{"compound": "near-interface Fe_In in an a-HfO2/a-In2O3 stack", "system": "3.0 Å into the amorphous In2O3 from interface 1", "method": "r²SCAN", "remark": "one site in one model; the glass itself may hold the carrier; includes a wider rearrangement of the stack; involves a charge at which the stack's own anions bond to each other", "Et − Ev (+3/+2), a-In2O3 [eV]": 1.01, "Et − Ev (+3/+1), a-In2O3 [eV]": 0.77, "Et − Ev (+2/0), a-In2O3 [eV]": 0.87}